formula & space group & case & theory & result \\
\hline
B$_2$CoMn & Pmn2$_1$, orthorhombic & - & r2SCAN + spin-orbit coupling & magneto-crystalline anisotropy energy density K$_{MCA}$ 0.17 MJ/m³; MAE 0.017 meV per magnetic atom \\
elpasolite Cs2NaLaCl6 & Fm-3m & electrons & HSE06 + spin-orbit coupling & peak relaxation-time-normalized power factor at room temperature 12 ×10¹⁰ W/(m K² s); peak relaxation-time-normalized power factor at 600 K 28 ×10¹⁰ W/(m K² s); peak relaxation-time-normalized power factor at 900 K 36 ×10¹⁰ W/(m K² s) \\
Ir$_2$LaSb$_2$ & P4/nmm, tetragonal & - & r2SCAN meta-GGA & stiffness coefficient c$_{66}$ 27.9 GPa \\
Au2In3Ga9 & Immm & - & r2SCAN meta-GGA & Au-site V$_{zz}$ 14.0 ×10²¹ V/m²; η of the EFG at Au 0.15; magnitude of the Au quadrupole coupling constant 185 MHz; position of the highest-frequency peak in the gold NQR spectrum 93.0 MHz \\
Ca5Si2N6 & C2/m & holes & r2SCAN + spin-orbit coupling & peak relaxation-time-normalized power factor at 900 K 22 ×10¹⁰ W/(m K² s) \\
O$_3$SrZr & P4/mbm, tetragonal & - & r2SCAN meta-GGA & polaron effective mass m$_p$* (holes) 6.5 mₑ \\
Ca$_2$LaNi$_8$Pt & R$\bar{3}$m, rhombohedral & - & r2SCAN meta-GGA & Pt-site V$_{zz}$ -31.0 ×10²¹ V/m²; η of the EFG at Pt 0.00 \\
Ca2CrRuO6 & C2/m & - & r2SCAN + spin-orbit coupling & μ$_{orb}$ of Ru (spins ∥ b) -0.014 μB; Cr orbital moment for magnetization along [103] -0.026 μB; Ru orbital moment for magnetization along [103] -0.011 μB \\